[SevenNet-l3i5 (machine-learned potential)] SrCuGe (space group P4/nmm), Au substituting for Cu, 1 in 8: substitutional energy = -0.56 eV
[LDA] ordered In₀.₇₅Al₀.₂₅As (space group P3m1), (112̄0) facet, 6.3 Å film (remark: doubtful: it includes the strain energy of another functional's geometry): γ_surf = 0.65 J/m2
[HSE06] Ti₂In (space group I4/mmm), Ti-site Mn (Mn(Ti)), 1 in 18: substitutional energy = 1.89 eV
[r2SCAN] In₂STe₂ (space group Imm2): atomic volume = 34.0 Å3/atom
[r2SCAN+rVV10] Hf2TaSi2 (space group P4/mbm): atomic volume = 17.0 Å3/atom
[r2SCAN] Pd₃Cu₇ (space group C2/m), (1 0 0) facet, 12.9 Å film: electron work function = 4.44 eV
[r2SCAN] Fe₄Ge (space group I4/m), (1 1 0) facet, 4.4 Å film (remark: doubtful: it includes the strain energy of another functional's geometry): γ_surf = 2.74 J/m2
[mBEEF] Ni₅Pt₃Si₄ (space group I4̄2m): average DOS within approximately ±0.4 eV of the Fermi level = 0.402 states/eV per atom, mixing enthalpy with respect to I4/mmm Pt₂Si and I4/mmm Ni₂Si = -36.51 meV/atom
[HSE06] YSc₂GaC (space group P4/mmm): average DOS within approximately ±0.4 eV of the Fermi level = 0.153 states/eV per atom, G_Hill = 86.84 GPa, Hill Young's modulus EH = 201.9 GPa, C11 = 226.5 GPa, C12 = 48.45 GPa, C13 = 29.18 GPa
[SOGGA] ZrB₂ (zirconium diboride) (space group P3̄m1), Zr-site Sc (Sc(Zr)), 1 in 18: substitutional energy = 0.29 eV
[r2SCAN] W2Cr (space group I4/mmm), (100) surface, 7.6 Å film: electron work function = 4.13 eV
[SG4] rocksalt titanium carbide, Ti-site Nb (Nb(Ti)), 1 in 27: average DOS within approximately ±0.4 eV of the Fermi level = 0.170 states/eV per atom
[r2SCAN+SOC] VNiGa (space group P6₃/mmc), (101̄0) facet, 10.7 Å film: average DOS within approximately ±0.2 eV of the Fermi level = 0.900 states/eV per atom
[SG4] CaPtCuGa₂ (space group P4/nmm) (remark: doubtful: it includes the strain energy of another functional's geometry): enthalpy of formation = -0.58 eV/atom
[rMS-RPBEl] Co₃Al₃Si (space group R3̄m): average DOS within approximately ±0.4 eV of the Fermi level = 0.406 states/eV per atom, spin polarization near the Fermi level = 18.88 %, largest atomic spin magnetic moment = 0.439 μB
[HSE06] Pt₅SnP (space group P4/mmm), neutral vacancy on the Pt sublattice (V(Pt)) (12-fold site), 28-atom cell, from the pure elements (remark: doubtful: it includes the strain energy of another functional's geometry): formation enthalpy = 0.46 eV
[rev-vdW-DF2] ε-indium monoselenide, free-standing 2D crystal, 3 layers: harmonic mean of the directional hole effective masses = 1.491 m0
[r2SCAN] IrO₂ (iridium oxide) (space group P4₂/mnm), (1 0 0) facet, 11.2 Å film: electron work function = 6.23 eV
[LDA] Ni₆Sb (space group P4/mmm), neutral Ni-on-Sb antisite (Ni(Sb)), 28-atom cell: average DOS within approximately ±0.4 eV of the Fermi level = 1.565 states/eV per atom, spin polarization near the Fermi level = -33.33 %, net magnetic moment of the simulation cell (spin only) = 8.987 μB, largest atomic spin magnetic moment = 0.590 μB
[PET-OMat-S (machine-learned potential)] MgCdZnO3 (space group C2/m), Y substituting for Mg, 1 in 6: substitutional energy = -1.79 eV
[r2SCAN] Sb4STe5 (space group Pm), Bi substituting for Te (site 5 of 5), 5% Bi: calculated largest gap near EF = 0.325 eV, calculated energy of the lowest unoccupied state relative to the highest occupied state = 0.000 eV
[PET-MAD-S 1.6+D3(BJ) (machine-learned potential)] Cs₂RbAsF₆ (space group Fm3̄m): atomic volume = 20.6 Å3/atom
[MACE-MPA-0 (machine-learned potential)] Fe₂IrRh₆ (space group C2/m): bulk modulus K = 242 GPa
[HSE06] Sr₂SbSnP (space group P2₁/m): calculated smallest valence-to-conduction band gap at the same k-point = 1.254 eV
[rev-vdW-DF2] Ca₂Fe₂P₂CN (space group Imma): average DOS within approximately ±0.4 eV of the Fermi level = 0.505 states/eV per atom, spin polarization near the Fermi level = -30.33 %, largest atomic spin magnetic moment = 1.219 μB
[PBEsol] Rb₂CaZn₂S₄ (space group C2/m), (0 1 0) facet, 7.9 Å film: E_vac − E_CBM = 2.63 eV
[SG4] ordered Hf₀.₂Zr₀.₈C (space group I4/mmm), (1 1 0) facet, 9.3 Å film: electron work function = 3.87 eV
[r2SCAN0] Rb2N3I (space group P4/mbm), As substituting for N (5-fold site), 1 in 12: calculated largest gap near EF = 4.367 eV, calculated energy of the lowest unoccupied state relative to the highest occupied state = 4.367 eV
[r2SCAN] SrPtAs (space group P-6m2), (11-20) surface, 4.3 Å film: mean nearest-neighbor separation = 2.609 angstrom, film thickness measured between the outermost atomic centers = 3.011 angstrom, minimum distance between any two atoms = 2.385 angstrom
[PET-OMat-S (machine-learned potential)] CoNi₄Cu₂ (space group C2/m): atomic volume = 11.0 Å3/atom
[B1WC] InGa₄Al₂N₇ (space group Cm), neutral vacancy on the N sublattice (V(N)) (site 3 of 7), 42-atom cell: calculated energy of the lowest unoccupied state relative to the highest occupied state = 0.000 eV
[HSE03] YNiGe₂ (space group Cmcm), (0 0 1) facet, 8.3 Å film: electron work function = 4.15 eV